NbNiSe2 [P21/c]; r2SCAN+rVV10; occupation n_3d per Ni atom 8.8; E_F-referenced center of mass of the occupied Ni 3d partial DOS -2.19 eV; occupation n_4d per Nb atom 4.2; E_F-referenced center of mass of the occupied Nb 4d partial DOS -3.19 eV; occupation n_4p per Se atom 4.4; E_F-referenced center of mass of the occupied Se 4p partial DOS -4.07 eV
Ge1 In1 S5 Sr2 [Cmc2₁]; r2SCAN meta-GGA; occupation n_5s per In atom 1.0; E_F-referenced center of mass of the occupied In 5s partial DOS -7.34 eV; occupation n_5p per In atom 1.5; occupation n_4s per Ge atom 1.4; E_F-referenced center of mass of the occupied Ge 4s partial DOS -9.61 eV; occupation n_4p per Ge atom 2.2